Calculated properties

gaseous Ta(OH)2I3 by ωB97X-D3(BJ) => total dipole moment 0.47 D
cubic yttrium sesquioxide (Ia3̄), Cu substitutional on Y, Y site with 6 O ligands, mean bond length 2.28 Å, net spin moment 2 μB when the charge is 0 and 1 μB when it is -1, metastable geometry at charge -1 by DD-r2SCAN => mass-weighted atomic displacement between the relaxed 0 and -1 charge states 3.00 amu^½ Å, largest atomic displacement between the 0 and -1 charge states 0.40 Å
hexagonal tantalum diboride (P6/mmm), Sb substitutional on Ta by RPBE on r2SCAN geometries (remark: not checked against measurements) => Sb impurity formation energy, referenced to bulk Sb and bulk Ta 7.05 eV
θ-Al2O3 (C2/m), Hf on Al's site next to a vacancy of Al, in its lowest form at each charge by r²SCAN (remark: not checked against measurements) => relaxation volume of the defect with charge -2, electron chemical potential at the VBM 4.5 Å3, relaxation volume ΔV_rel of the -2 charge state, Fermi energy at the conduction band edge -9.8 Å3, rate of change of the formation energy with equibiaxial tensile strain in (001), charge -2, Fermi level at the top of the valence band 128 meV/%, first derivative of the defect formation energy with respect to tensile strain, [100] uniaxial stress, q = -2, Fermi level pinned at the top of the valence band -131 meV/%
MgAl₂O₄ with an amorphous structure, reaction Mg-O + HF → Mg-F + H-O of one molecule with one Mg-O bond, one representative site: d(Mg–O) = 2.2 Å, attacked Mg neighbors 5 O, leaving O neighbors 2 Al + 2 Mg, ∠Mg–O–X = 90°, 95°, 106° from this bond by PBE0-D3(BJ) on r2SCAN+rVV10 geometries (remark: a learned potential made the glass; the molecule falls apart with no barrier) => theoretical product-state energy gap of the cell at the Gamma point 6.04 eV
fivefold site of ScF₃(100), reaction Sc(acnac)* + 2 F* → Sc vacancy + ScF2(acnac)(g) (acnac = 4-iminopent-2-en-2-olate) at a top Sc atom (originally bonded to 5 F), surface area of 1.62 nm² per cell by ωB97M-V//r2SCAN+rVV10 (remark: not checked against measurements; includes a rearrangement of the surface; the vacancy's form may be peculiar to r2SCAN+rVV10) => energy change on desorption of the etch product 5.40 eV
H₃O⁺-promoted hydrolysis of the Si–N bond of the Si3N4 model cluster Si(OH)₃-NHSiH₃ in water, 4 added explicit waters, c(etchant) = 1 mol/L, along the associative path by ωB97M-V/C-PCM//B3LYP-D4 (remark: this method missed its lab check; in ωB97M-V/SMD it lies below a neighboring minimum, so is no barrier from that side) => G_rel of the 2nd TS (H transfer, 25 °C, reference: reactants at infinite separation) 20.0 kJ mol⁻¹
monoclinic ScAl₇N₈ (Cm), Ar in an interstitial position, ordered phase of the alloy by HSE => d_NN(Ar–Al) at q = 0 2.17 Å
baddeleyite (zirconium(IV) oxide), Ga substitutional on Zr, total spin moment of 3 μB in the +2 charge state and 2 μB in the +1 charge state by HSE (remark: the same atoms are lower as another defect; from an extrapolated curve; such values missed their lab check) => ΔE_rel at q = +2, initial geometry q = +1 0.97 eV, Huang–Rhys factor on the q = +2 potential energy surface, starting from the q = +1 structure 24
a Ge dangling bond (backed by three Si) near the interface of SiO2 on relaxed Si0.75Ge0.25(001), 0.5 Å into the Si0.75Ge0.25 from interface 2, total charge 0, reaction: Ge• + H2O → Ge-OH + H by r²SCAN (remark: one path at one site in one model; the released atom ends up bonded, not free; an end point may not be fully relaxed; the products have a lower arrangement; only H's modes are counted; not checked against measurements) => zero-point energy correction to the forward activation energy, with hydrogen -0.216 eV, ZPE(TS) − ZPE(initial state), D isotope -0.153 eV, change in reverse barrier height due to zero-point energy, H case -0.068 eV, zero-point contribution to the barrier of the back reaction with deuterium -0.048 eV, zero-point energy correction to the reaction energy, with hydrogen -0.148 eV, ΔZPE of reaction for D -0.105 eV
monoclinic hafnium(IV) oxide (P2₁/c), La–Cu defect pair (La_Hf–Cuᵢ), total spin moment of 1 μB in the -1 charge state and 0 μB in the -2 charge state by r²SCAN (remark: one charge is never the lowest (negative U); this method missed its lab check) => (−2/−1) thermodynamic transition level above the valence band edge 3.98 eV, (−2/−1) thermodynamic transition level below the conduction band edge 0.60 eV
one Ag atom adsorbed on the Cu(110) slab with an applied equibiaxial tensile strain of 1.5% by GGA-PBEsol (remark: the same calculation in r2SCAN+rVV10 missed its lab check on metal adatoms) => adatom binding energy relative to the free atom (negative = bound) -3.064 eV
luzonite Ga₃AlAs₄ (P4̄3m), Co substitutional on Al, ordered phase of the alloy by HSE (remark: this charge state isn't settled) => d_NN(Co–As) at q = -1 2.42 Å, magnitude of the Co displacement from its lattice site for defect charge -1 0.00 Å
the reaction WOCl4* → WOCl3* + Cl* on Si-terminated tetragonal WSi2(112) precovered with 14.5 Si per nm², 1.24 nm² cell by r2SCAN+rVV10//rev-vdW-DF2 (remark: the same calculation in rev-vdW-DF2 missed its lab check on clean surfaces' barriers; the surface itself rearranges; the layer rearranges into a lower form than its reference; the search may have missed a lower arrangement of the layer; the barrier may be too low, as DFT didn't follow the whole path) => energy barrier for the surface reaction from the adsorbed initial state 0.17 eV, E_TS − E(separately adsorbed products) 1.40 eV
amorphous In-Ga-O with In:Ga = 1:2, Ga atom (bonded to 5 O at 1.91 to 2.03 Å), pristine, quenched model 3 by HSE06 on r2SCAN geometries (remark: such values missed their lab check; a learned potential made the glass) => ⁷¹Ga NMR quadrupolar coupling parameter C_Q 16.0 MHz
HCN on η2-CuAl(001) with mixed Al/Cu termination (cell axes ordered b < c < a) by detailed balance with unit sticking on rev-vdW-DF2 (remark: this method missed its lab check on binding energies) => base-10 logarithm of the desorption rate constant in s⁻¹ at 200 °C 2.2, base-10 logarithm of the desorption rate constant in s⁻¹ at 300 °C 4.6, base-10 logarithm of the desorption rate constant in s⁻¹ at 400 °C 6.4